r2SCAN+rVV10 run on low-cristobalite SiO2(101) with 4.9 single silanol groups per square nanometre, reaction O-Hf(OMe)3* → O-HfH(OMe)2* + H2C=O (β-hydride elimination; following O-H* + Hf(OMe)4 → O-Hf(OMe)3* + MeOH; the grafted Hf is bonded to one O and one OH of the surface), 1.63 nm² slab cell (remark: the saddle may be that of another motion) finished: Hf-H distance at the transition state (a bond that the reaction forms) = 1.88 Å, C-H distance at the transition state (a bond that the reaction breaks) = 2.50 Å, Hf-O distance at the transition state (a bond that the reaction breaks) = 2.38 Å, lower bound on the transition state's imaginary frequency = 206 cm-1
PBE0-D3(BJ) run on gaseous [V(NMe2)4]2 (remark: a ground state's spin is unsure) finished: dipole moment = 0.09 D, HOMO energy = -5.63 eV, computed HOMO-LUMO gap = 4.92 eV, zero-point energy = 1722.4 kJ/mol, standard entropy at 298 K = 1006 J/(mol K), harmonic wavenumber of the strongest infrared band = 2972 cm-1
PBEsol ΔSCF on r2SCAN+rVV10 geometries run on bare (111)-oriented iridium surface, C atom (bonded to 3 F and C; C-F 1.34 to 1.35 Å, C-C 1.53 Å) of intact adsorbed hexafluoroacetylacetone (enol), θ = 0.98 nm⁻² (remark: not checked against measurements) finished: core-level C 1s binding-energy shift (relative to C bonded to 3 F and C in gaseous Hhfac, 1.32, 1.34, 1.35 and 1.54 Å from its heavy neighbours, after adding the adsorbate-free surface's work function) = -2.13 eV
B3LYP-D4/C-PCM run on second transition state in the aqueous cleavage of the Si-C bond of Si(OH)3-CH2OH (a cluster model of a low-k film, as made or after a plasma) by water, 3 further explicit waters, in pure water, associative path; at this point: Si-C breaks and H transfer finished: Si-C distance (bond to the leaving group) = 2.774 Å, magnitude of the imaginary frequency = 278 cm-1
PBEsol ΔSCF on r2SCAN+rVV10 geometries run on clean (110) surface of GaAs, surface As atom (bonded to H and 3 Ga; 0.4 Å below the adsorbate-free surface's top heavy atom) beside reacted HCl (split into Cl (on Ga) and H (on As)), θ = 0.74 nm⁻² (remark: its lab check passed, but had no case like this; its calibration, in a metal, may not carry over; other products may be lower) finished: core-level As 3d5/2 binding energy (from the vacuum level of the adsorbate-free surface, calibrated to one measured line) = 46.49 eV
transition-state theory on optB88-vdW//r2SCAN+rVV10 run on Cu (111), bare, reaction MoCp2H2 → C10H11Mo* + H* (by C-H scission; MoCp2H2 = bis(cyclopentadienyl)dihydridomolybdenum), 0.88 nm² slab cell, gas phase at 10 Pa (remark: r2SCAN+rVV10 missed its lab check on sticking probabilities; with estimated vibrations) finished: log10 of the rate constant of the reaction from the adsorbed state in s⁻¹ (250 °C) = 4.7
B2GP-PLYP-D3(BJ)//ωB97X-D3(BJ) run on gas-phase dissociative ionization e⁻ + c-C4F7 → c-C4F6⁺ + F + 2 e⁻, parent molecule: heptafluorocyclobutyl radical (remark: not checked against measurements) finished: thermochemical threshold energy at 0 K = 13.25 eV
rev-vdW-DF2 run on the reaction SiBr3I* → SiBr2I* + Br* on Si-terminated tetragonal WSi2(112) (remark: this method missed its lab check; an adsorbate has partly split; the barrier may be far too high, as the path may not begin at the reactant's lowest pose; the saddle is mainly another motion than the bond's breaking) finished: activation barrier from the adsorbed reactant = 0.69 eV
r2SCAN meta-GGA run on diamond-cubic Ge in Fd-3m, C on Ge's site, at the measured lattice, charge 0, Td symmetry, atom: the defect's C, with 4 Ge as neighbours finished: single-atom (Einstein) wavenumber (stiffest axis, with all other atoms held) = 494 cm-1, single-atom (Einstein) wavenumber (middle axis, with all other atoms held) = 494 cm-1, single-atom (Einstein) wavenumber (softest axis, with all other atoms held) = 494 cm-1
r2SCAN meta-GGA run on defect of charge +2 consisting of holes self-trapped as a peroxide in an amorphous oxide of indium, gallium and zinc in the atomic ratio 2:1:1, in a few-Å radius around an O site at the VB edge, original nearest neighbors Zn 1.90 Å, Ga 1.97 Å, In 2.05 Å (remark: a learned potential made the glass; not checked against measurements, and a related check on crystals missed; a single hole may be bound too weakly; one site in one model; the holes would rather be in the valence band) finished: transition level below conduction band (+2/+1) = 1.34 eV, transition level above valence band (+2/+1) = -0.02 eV
optB88-vdW//r2SCAN+rVV10 run on amorphous Si3N4 film surface with NH2 and NH site densities of 4.3 and 4.3 nm⁻², respectively, reaction N-H* + HfCl4 → N-HfCl3* + HCl at a full inhibitor layer of methanesulfonic acid (bound by MeSO3H + NH2* → CH3SO3* + NH3; 3.4 per nm²), lateral cell area: 1.16 nm² (remark: not checked against measurements; its edge-sharing tetrahedra may be unusually reactive; one patch of a glass that a learned potential made; the slab has a lower form) finished: transition-state energy (relative to the separated reactants) = 1.00 eV, activation barrier (from the adsorbed state) = 2.36 eV, shift of the transition-state energy by the inhibitor (inhibited less uninhibited surface, each at its best site) = 2.22 eV, reaction energy (from the separated reactants to the adsorbed products) = -0.28 eV, reaction energy (from the separated reactants to the separated products) = 0.03 eV
r2SCAN meta-GGA run on AuAl in P21/m, no. 11, Al_Au antisite paired with an Au interstitial, most stable of the geometries considered, cell choice having 92° between the a and c axes finished: relaxation volume (96-site supercell) = 22.1 Å³, Bader charge of the antisite Al atom = 1.65 e, Bader charge of the interstitial Au atom = -1.97 e
HSE06 on r2SCAN geometries run on amorphous multicomponent oxide with In, Ga and Zn cations in a mole ratio of 4:2:3, O atom (bonded to 2 In and 1 Ga at 1.83 to 2.18 Å), defect-free, melt-quenched sample 5 (remark: such values missed their lab check; a learned potential made the glass) finished: quadrupole coupling C_Q of ¹⁷O = 4.49 MHz
RPBE on rescaled r2SCAN geometries run on WC in P-6m2, no. 187, freestanding [10-10]-oriented nanowire, 1.19 nm in diameter,, 54 atoms per unit cell, composition W27C27 finished: largest atomic magnetic moment = 0.18 μB, lowest atomic magnetic moment (negative if opposed to the largest) = 0.00 μB, net sum of the atomic magnetic moments (per 54-atom cell) = 0.69 μB
HSE06 hybrid DFT run on alpha-GaN, Fe at an interstitial site (Fe_i), charge +1, spin 3/2, about C3v symmetry, nucleus: Ga with 4 N at 1.92 to 2.01 Å and 1 Fe at 2.53 Å, 2.53 Å from the atom with the most spin, mean of 3 alike finished: net spin on the atom (in its Voronoi cell) = -0.001 electrons, net s spin on the atom (in its PAW sphere) = -0.001 electrons, net p spin on the atom (in its PAW sphere) = -0.001 electrons
HSE06 ΔSCF on r2SCAN geometries run on InGaZnO4 in the amorphous phase, O atom (neighbours Ga at 1.81 Å (which has 4 O), Zn at 1.94 Å (4 O), Zn at 2.01 Å (3 O), Zn at 2.46 Å (5 O); 2.49 Å from the defect) at interstitial H (charge -1; as H on metal; nearest metals Zn at 1.7 Å, Zn at 1.8 Å, Ga at 3.0 Å, Ga at 3.0 Å and Zn at 3.2 Å) (remark: not checked against measurements; a learned potential made the glass; usually not the lowest form at this charge; without the cell's charged background, about 0.2 eV higher per unit of positive charge) finished: core-level O 1s binding-energy shift (relative to its element's mean in the defect-free film) = -0.59 eV
r2SCAN meta-GGA run on TaSi2 in P6222, Zn on Ta's site, rich limits set by the pure elements or spontaneous vacancies, ignoring other compounds (remark: not checked against measurements) finished: solution energy (Ta-rich, Zn from bulk Zn) = 3.88 eV, solution energy (Si-rich, Zn from bulk Zn) = 2.50 eV
r2SCAN + Boltzmann transport with a constant mean free path run on Na3Cu4S4 in Pbam, no. 55, r²SCAN meta-GGA geometry, axes labelled b, a, c from longest to shortest (remark: this method missed its lab check; the mean Hall coefficient's sign depends on the scattering that is assumed; the bands' parts of the mean Hall coefficient nearly cancel, so unequal scattering could change even its sign; so anisotropic that a polycrystal's value can lie far from the mean; numerically unsure, as it hardly conducts in one direction) finished: ordinary weak-field Hall coefficient at 295 K (negative if electron-like) (field along a) = 43.4 ×10⁻¹⁰ m³/C, ordinary weak-field Hall coefficient at 295 K (negative if electron-like) (field along b) = 31.8 ×10⁻¹⁰ m³/C, ordinary weak-field Hall coefficient at 295 K (negative if electron-like) (field along c) = -84.8 ×10⁻¹⁰ m³/C, ordinary weak-field Hall coefficient at 295 K (negative if electron-like) (averaged over directions) = -3.20 ×10⁻¹⁰ m³/C
r2SCAN-D4//ωB97X-D3(BJ) run on the reactant complex of the gas-phase ligand exchange MoO2Cl2 + AlI3 → MoO2ClI + AlClI2, singlet (remark: not checked against measurements) finished: enthalpy at 298 K relative to the separated reactants = -75.2 kJ/mol
r2SCAN+rVV10//rev-vdW-DF2 run on adsorbed SiCl3N(CH3)2 on Si-terminated C54-TiSi2(111) (remark: the same calculation in rev-vdW-DF2 missed its lab check on binding energies) finished: harmonic free energy of adsorption at 10 Pa (200 °C) = 0.68 eV, harmonic free energy of adsorption at 10 Pa (300 °C) = 0.95 eV, harmonic free energy of adsorption at 10 Pa (400 °C) = 1.22 eV
r2SCAN meta-GGA run on ZrO2:Ge in the polar orthorhombic phase at 6.25% cation substitution, the dopants filling adjacent (010) cation planes in turn, unclamped Zr30Ge2O64 supercell, homogeneous polarization inversion that interconverts the polar and nonpolar layers (remark: the same calculation in r2SCAN+rVV10 missed its lab check; real films switch at far lower fields) finished: intrinsic coercive field from the path's steepest slope (forward) = 7.4 MV/cm, intrinsic coercive field from the path's steepest slope (backward) = 7.4 MV/cm
r2SCAN meta-GGA run on amorphous In-Ga-Zn oxide (In:Ga:Zn = 2:2:1), O atom (bonded to 1 In, 2 Ga and 1 Zn; 2.68 Å from the defect) at interstitial H (charge -1; as a hydroxyl; nearest metals Ga at 2.7 Å, Zn at 2.7 Å, In at 2.9 Å, In at 2.9 Å and In at 3.1 Å) (remark: such values missed their lab check; a learned potential made the glass; metals trap two of the electrons, and in HSE06 such forms are almost never as stable as charge +1) finished: quadrupole coupling C_Q of ¹⁷O = 2.35 MHz, field-gradient asymmetry η = 0.59
DFT (PBEsol) run on Si(100)-(2×1), with one H on each dimer atom, band of the symmetric C-H stretch of CH2 bonded to two C (mixed with the symmetric C-H stretch of CH2 bonded to C and Si; one mode per cell) at the reacting site after the step Si-H* + Si(nPr)(OMe)3 → Si-Si(nPr)(OMe)2* + MeOH, 1.2 nm² cell (remark: not checked against measurements; the product may have lower forms; rough, from few k-points) finished: infrared intensity (per cell, summed over both in-plane directions) = 6.3 km/mol
optB88-vdW//rev-vdW-DF2 run on reaction of adsorbed Mo(NH)(OH) with adsorbed H to produce adsorbed Mo(NH) and H2O on the Mo/N-terminated (001) surface of β-Mo2N (remark: the same calculation in rev-vdW-DF2 missed its lab check; probably too high; only an estimate, as no saddle converged) finished: activation barrier from the separately adsorbed reactants = 2.73 eV